Computed values

PET-MAD-S 1.6 (machine-learned potential) gives VSiC2 (P63mc) an elastic constant C44 of 78.02 GPa, a Poisson's ratio (Hill average) of 0.291, a longitudinal speed of sound in a polycrystal of 9.545 km/s, a transverse speed of sound in a polycrystal of 5.186 km/s and an elastic Debye temperature of 776.9 K.
PET-OMAD-S+D3(BJ) (machine-learned potential) gives ordered In₀.₅Ga₀.₅N (R3̄m) an elastic constant C44 of 106.1 GPa, a Poisson's ratio (Hill average) of 0.278, a longitudinal speed of sound in a polycrystal of 6.483 km/s, a transverse speed of sound in a polycrystal of 3.592 km/s and an elastic Debye temperature of 539.5 K.
Experiment gives CoCl2 (R-3m) an ordered moment of 3 μB (rhombohedral, for Co, neutron diffraction). r²SCAN+rVV10 gives CdCl2-type CoCl2 (R-3m) an elastic constant C44 of 6.86 GPa, a largest spin moment on one atom of 2.602 μB and a Poisson's ratio (Hill average) of 0.281.
MACE-MPA-0 (machine-learned potential) gives TiMo₄Cr₃N₈ (P3m1) an elastic constant C44 of 150.6 GPa, a Poisson's ratio (Hill average) of 0.298, a longitudinal speed of sound in a polycrystal of 8.681 km/s, a transverse speed of sound in a polycrystal of 4.659 km/s and an elastic Debye temperature of 733.2 K.
PET-OMAD-S (machine-learned potential) predicts that W₄Ti (I4/m) has an elastic constant C44 of 94.65 GPa, a Poisson's ratio (Hill average) of 0.334, a longitudinal speed of sound in a polycrystal of 4.724 km/s, a transverse speed of sound in a polycrystal of 2.358 km/s and an elastic Debye temperature of 315.1 K.
MACE-MPA-0 (machine-learned potential) gives CsYHf₂O₆ (P4/mmm) an elastic constant C44 of 62.20 GPa, a Poisson's ratio (Hill average) of 0.290, a longitudinal speed of sound in a polycrystal of 5.882 km/s, a transverse speed of sound in a polycrystal of 3.201 km/s and an elastic Debye temperature of 439.3 K.
MACE-MPA-0 (machine-learned potential) predicts that Li₂ZrWO₆ (P4/m) has an elastic constant C44 of 47.60 GPa.
PET-OMat-S (machine-learned potential) gives ScBiMn₂O₆ (R3) an elastic constant C44 of 59.65 GPa, a Poisson's ratio (Hill average) of 0.299, a longitudinal speed of sound in a polycrystal of 5.701 km/s, a transverse speed of sound in a polycrystal of 3.051 km/s and an elastic Debye temperature of 440.6 K.